With DFT (r2SCAN), we obtain for a single Si vacancy in the near-interface region of Si4O5N2 on (001)-oriented Si (5.0 Å deep on the Si side of interface 2, 4 Si bonds at the site) (remark: one site in one model; one charge is only metastable; a nearby site is lower; a lower state of another sort isn't counted; the same calculation in HSE06 missed its lab check) a transition level above valence band of Si (+2/0) of -0.29 eV and a transition level above valence band of Si (+1/0) of -0.30 eV.
With rev-vdW-DF2//r2SCAN+rVV10, we obtain for the reaction [C2H5O]* + Mo(cht)(CO)3 → [C2H5O]Mo(cht)(CO)2* + CO (Mo(cht)(CO)3 = tricarbonyl(cycloheptatriene)molybdenum) at a full inhibitor layer of ethanol (bound by EtOH + OH* → C2H5O* + H2O; 5.4 per nm²), less one molecule per cell, on amorphous Al2O3 with 7.2 OH per nm² (1.11 nm² cell) (remark: not checked against measurements; a spectator ligand has slipped on or left its metal; from a constrained structure, not a true saddle; one patch of a glass that a learned potential made; the slab has a lower form) a transition-state energy (relative to the separated reactants) of 0.69 eV and an activation barrier (from the adsorbed state) of 1.53 eV.
Calculations on thermal ALD of MoSi2 on Si-terminated tetragonal MoSi2(112) using MoCl5 and then SiH3CH3 (doses: 10 Pa for 2 s then 100 Pa for 10 s, with 5 s purges) with a mean-field microkinetic model on RPBE//rev-vdW-DF2 (worse than guessing on published processes) (remark: this model missed its lab check; some by-products' volatility is assumed; saturation is unsure, as dense layers rebuild the surface; etching; that may be false, as this functional puts deposition too far uphill; the amount may depend on the film's assumed reach) yield a net Mo growth per cycle (200 °C) of -4.6 atoms/nm², a net Si growth per cycle (200 °C) of -9.1 atoms/nm², a net Mo growth per cycle (300 °C) of -5.0 atoms/nm², a net Si growth per cycle (300 °C) of -10 atoms/nm², a net Mo growth per cycle (400 °C) of -5.0 atoms/nm² and a net Si growth per cycle (400 °C) of -10 atoms/nm².
With DFT (r2SCAN), we obtain for a W substitutional on vanadium in hexagonal vanadium nitride (VN) [P-6m2, hexagonal] (element-rich limits at μi = μi(pure element) or where a vacancy formation energy reaches zero, other compounds neglected) (remark: not checked against measurements) a solution energy (V-rich, W from bulk W) of 1.34 eV and a solution energy (N-rich, W from bulk W) of -1.37 eV.
Calculations on a single Co adatom on Co(0001) with Al in a quarter of its top layer with RPBE (remark: not checked against measurements; the added element's arrangement is assumed) yield a hopping diffusion barrier in the easiest direction of 0.647 eV.
With PBEsol ΔSCF on r2SCAN+rVV10 geometries, we obtain for a surface Ti atom (bonded to 5 O; 2.7 Å below the surface's top heavy atom; one of 3 alike) of chlorinated rutile TiO2(110), with 2.6 terminal Cl and 2.6 bridging Cl per nm² (remark: its lab check passed, but had no case like this; the substrate's Ti line converged slowly; less sure for a transition metal in a compound) a core-level Ti 2p3/2 binding-energy shift (relative to the substrate's own line) of -0.18 eV.
Calculations on gaseous Si(OH)2(OMe) (name: dihydroxo(methoxo)silicon) with B2GP-PLYP-D3(BJ)//ωB97X-D3(BJ) (remark: not checked against measurements) yield a vertical ionization energy of 7.95 eV, an adiabatic ionization energy of 6.42 eV, a vertical electron affinity of 0.53 eV, an adiabatic electron affinity of 1.27 eV and an anion vertical detachment energy of 2.13 eV.
Calculations on the H-transfer step from adsorbed CH3CH2NHCH3 to the Ni(111) surface, CH3CH2NHCH3* → CH3NHCH2CH2* + H* with RPBE//rev-vdW-DF2 yield an activation barrier from the adsorbed reactant of 1.00 eV and an energy of the transition state relative to the gas-phase reactant of 0.86 eV.
Calculations on vacancy-assisted Na migration in cubic tungsten (W) [Im-3m, cubic] (on the W sublattice, in a pair with one W vacancy) with PBEsol on r2SCAN geometries (remark: the same calculation in r2SCAN missed its lab check on differences between solutes) yield an activation energy of diffusion with equilibrium vacancies of 4.89 eV and an activation energy of diffusion at a fixed vacancy concentration of 1.48 eV.
With r2SCAN + Landauer transport, we obtain for O solute at the Σ9 (221)[1-10] STGB in fcc Rh (interstitial solute, 1.15×10¹⁴ atoms/cm²) (remark: this method missed its lab check on pure metals' clean boundaries; may not be converged) a specific resistance added to the clean boundary's of 0.030 fΩ m², a specific resistance of 0.434 fΩ m², a mean electron reflection probability of 49.5 % and a Landauer conductance per area of 1.139 ×10¹⁵ S/m².
Calculations on the reaction O-H* + Ru(cymene)(chd) → O-Ru(cymene)(chd·H)* (Ru(cymene)(chd) = (1,3-cyclohexadiene)(p-cymene)ruthenium) on a-SiO2 (4.1 OH/nm²) (surface cell area 1.45 nm², p = 10 Pa) with transition-state theory on rev-vdW-DF2//r2SCAN+rVV10 (remark: this method missed its lab check on sticking probabilities; a lower path may exist; one patch of a glass that a learned potential made; the saddle may be that of another motion; the slab has a lower form) yield a Arrhenius activation energy of the reaction from the adsorbed state (250 °C) of 0.67 eV, a log10 of the rate constant of the reaction from the adsorbed state in s⁻¹ (250 °C) of 5.6, a log10 of the reverse rate constant in s⁻¹ (250 °C) of 8.0 and a log10 of the forward rate per site in s⁻¹, ignoring the reverse reaction (250 °C) of 0.3.
Calculations on the removal of one surface atom as Mo(g) on S adsorbed on clean Mo(110), coverage 10.7 nm⁻² (0.84 nm² surface cell) with rev-vdW-DF2//r2SCAN+rVV10 (remark: not checked against measurements; an upper bound) yield a removal energy (at the easiest site found, with any ligands taken from the surface) of 6.62 eV.
Calculations on orthorhombic Sn3Au3K [Pmmn, orthorhombic] (r²SCAN geometry, a < b < c setting) with r2SCAN + Boltzmann transport with a constant relaxation time (remark: this method missed its lab check on Hall coefficients for a constant mean free path) yield an ordinary weak-field Hall coefficient at 295 K (negative if electron-like) (field along a) of 3.11 ×10⁻¹⁰ m³/C, an ordinary weak-field Hall coefficient at 295 K (negative if electron-like) (field along b) of -1.45 ×10⁻¹⁰ m³/C, an ordinary weak-field Hall coefficient at 295 K (negative if electron-like) (field along c) of -2.67 ×10⁻¹⁰ m³/C and an ordinary weak-field Hall coefficient at 295 K (negative if electron-like) (averaged over directions) of -0.336 ×10⁻¹⁰ m³/C.
Calculations on Al(iPr-amd)(CH3)* on the mixed Al/Ni termination of NiAl(110) (iPr-amd: N,N'-diisopropylacetamidinate) with optB88-vdW//rev-vdW-DF2 (remark: the same calculation in rev-vdW-DF2 missed its lab check) yield a formation energy (against Al(s), CH4(g), NH3(g) and H2(g)) of 4.29 eV.
Calculations on an interstitial Si atom in gallium nitride (GaN) (defect charge of +4) with DFT-PBEsol yield a distance from Si to N (the nearest N) of 1.72 Å, a stretching force constant between Si and N (the nearest N) of 18.2 eV/Å², a distance from Si to N (the 2nd to 3rd nearest N) of 1.79 Å, a stretching force constant between Si and N (the 2nd to 3rd nearest N) of 11.1 eV/Å², a distance from Si to N (the 4th nearest N) of 1.82 Å and a stretching force constant between Si and N (the 4th nearest N) of 8.4 eV/Å².
With transition-state theory on HSE06-D3(BJ)//r2SCAN+rVV10, we obtain for the reaction N-H* + Hf(MeCp)2Me(OMe) → N-Hf(MeCp)2Me* + MeOH (with that N pulled off the surface, so that the unit has no bond to the surface; Hf(MeCp)2Me(OMe) = methoxo(methyl)bis(methylcyclopentadienyl)hafnium) on AlN(0001) with θ(NH2) = 0.75 and θ(NH3) = 0.25 per top-layer Al atom (surface cell area 1.00 nm², p = 10 Pa) (remark: r2SCAN+rVV10 missed its lab check on sticking probabilities; a higher saddle may lie on the way; the polar slab has an unscreened field; with estimated vibrations) a log10 of the rate constant of the reaction from the adsorbed state in s⁻¹ (250 °C) of -11.5.
Calculations on the reaction N2(g) → N2* (addition to dangling bonds; one N atom bonds to each site) at two neighbouring top atoms (bare Si and bare Si) on 4H-SiC (0001) surface with the remaining sites H-covered (0.98 nm² surface cell) with r2SCAN+rVV10 yield a length of the new N-Si bond in the product (shorter of two) of 1.96 Å and a length of the new N-Si bond in the product (longer of two) of 1.96 Å.
Calculations on a pseudomorphic Fe overlayer on Ta(110) with r2SCAN+rVV10 (remark: this method missed its lab check on wetting) yield an energy per atom to add monolayer 1 from the unstrained bulk metal (negative if it wets) of 0.12 eV, an energy per atom to add monolayer 2 from the unstrained bulk metal of 0.14 eV, an energy per atom to add monolayer 3 from the unstrained bulk metal of 0.35 eV, a change in surface energy from the first monolayer, against the bulk metal of 0.25 J/m², a binding energy per atom of the first monolayer against free atoms (positive if bound) of 4.76 eV and an energy per atom to bury the first monolayer under the substrate's top layer of 0.28 eV.
Calculations on GaN (P63mc) with Ge on 6.25% of the Ga sites (2.7×10²¹ cm⁻³) (periodic array of neutral dopants, at the undoped r2SCAN lattice, no spin-orbit coupling) with LAK on r2SCAN geometries (remark: the same calculation in HSE06 missed its lab check) yield an optical effective mass along c (undoped host with as many electrons in rigid bands) of 0.583 m_e and an optical effective mass perpendicular to c (undoped host with as many electrons in rigid bands) of 0.649 m_e.
With r2SCAN on r2SCAN+rVV10 geometries, we obtain for an S atom (in F3S; bonded to 3 F, and to Ru of the surface) of reacted SF4 (split into F3S (on Ru) and F (on Ru)) on Ru(0001), with a quarter layer of O in hcp hollows (2×2) (coverage 0.99 per nm²) (remark: other products may be lower) a Bader charge of S (ground state) of 2.00 e, a Bader charge of S (with the core hole, counting its charge) of 1.32 e and an adsorbate's gain of Bader electrons with the core hole (which overstates the charge transfer) of 1.09.
With scalar-relativistic MP2, we obtain for a single gas-phase pair of neutral Ne and W atoms (lowest electronic state found, classical scattering, repulsive part of the potential, vs. center-of-mass energy) (remark: not checked against measurements) a momentum-transfer cross section (at 100 eV) of 3.27 Å², a momentum-transfer cross section (at 300 eV) of 1.94 Å², a momentum-transfer cross section (at 1000 eV) of 1.03 Å² and a momentum-transfer cross section (at 3000 eV) of 0.513 Å².
Calculations on the reaction MoCl5 → MoCl4* + Cl* at a full inhibitor layer of bis(dimethylamino)dimethylsilane (bound by SiMe2(NMe2)2 → SiC6H17N2* + ½ H2; 1.2 per nm²) on clean Pt(111) surface (1.67 nm² supercell) with optB88-vdW//r2SCAN+rVV10 (remark: not checked against measurements; its electronic state is in doubt) yield a transition-state energy (relative to the separated reactants) of -2.96 eV, an activation barrier (from the adsorbed state) of 0.11 eV and a shift of the transition-state energy by the inhibitor (inhibited less uninhibited surface, each at its best site) of -0.61 eV.
With rev-vdW-DF2, we obtain for AlClF(a) → AlCl(a) + F(a) on IrAl(110)-Al/Ir a Al-F distance in the transition state (breaking bond) of 3.12 Å, a magnitude of the transition state's imaginary frequency (rigid slab) of 29 cm-1, a net Bader charge on the adsorbate in the transition state of 0.23 e and a zero-point correction to the forward barrier of -0.03 eV.
Calculations on an O atom (bonded to 3 Ga at 1.83 to 1.98 Å) in amorphous oxide of In and Ga in the atomic ratio 1:5 (defect-free, melt-quenched sample 1) with r2SCAN with semicore states (remark: such values missed their lab check; a learned potential made the glass) yield a quadrupole coupling C_Q of ¹⁷O of 6.44 MHz.